MACE-MPA-0 (machine-learned potential) gives Co7Ni5 (space group Pmm2) (+2% uniaxial strain along [001]) a strain-induced change in total energy of 2.782 meV/atom and a stress along the uniaxial loading direction (positive for tension) of 4.160 GPa. rVV10 predicts that C18H8N4O2 (space group C2/m) (-2% axial strain in the [100] direction) has a strain-induced change in total energy of 0.127 meV/atom and a stress along the uniaxial loading direction (positive for tension) of -0.216 GPa.